Simulation summary

Task: estimate the PBE result for ε-FeSi (P213) (at 16 GPa).
Answer: cell parameter a 4.356 Å, ρ_calc 6.746 g/cm3, average nearest-neighbor distance ⟨dNN⟩ 2.241 Å, shortest Fe nearest-neighbour distance 2.241 Å, d_max from Fe to its first coordination shell 2.673 Å and dilatation ΔV/V -6.083 %
When FeSi (cubic, P213) at ambient pressure is measured, the density is 6.1 g/cm³ (298 K). When FeSi (fersilicite, P213) at ambient pressure is measured, a = 4.48 Å.